Calculated properties

compound & symmetry & functional & average distance between H and its 4 nearest neighbours [angstrom] \\
\hline
Zn8N4HF3 & C222 & HSE & 2.030 \\